[DFT-PBEsol] Nb4Co5NiAl2 (space group Amm2) (remark: doubtful: the cell and its end members may not have kept one structure): E_mix (ref. Nb2Co3Al and Nb2Ni3Al, both P63/mmc) = -2.903 meV per atom